DFT results

| crystal | symmetry | case | functional | surface energy σ [J m⁻²] |
|---|---|---|---|---|
| Cd2SnGeN4 | Pmn21 | (110) surface | r2SCAN+rVV10 | 1.52 |
| (1 0 1) Ni5AlSi surface | P4/mmm | - | r²SCAN | 2.23 |
| (1 0 0) In4Ga2O9 surface | Cmcm | - | r²SCAN | 1.36 |
| (10-11) Lu2OsAl3 surface | P63/mmc | - | r²SCAN | 1.43 |